Simulation summary

| crystal | space group | theory | density of electronic states g(E) within roughly 0.4 eV on either side of the Fermi level [states/eV per atom] |
|---|---|---|---|
| In₂Sc₃YP₆ | C2/m | PBEsol | 0.214 |